With rev-vdW-DF2, we obtain for a layer of atomic N on the W(110) surface (10.5 N atoms/nm²) (remark: this method missed its lab check on pure metals) an E_ads per N atom vs. gas-phase NH₃ − (3/2) H₂, negative when exothermic of -0.66 eV.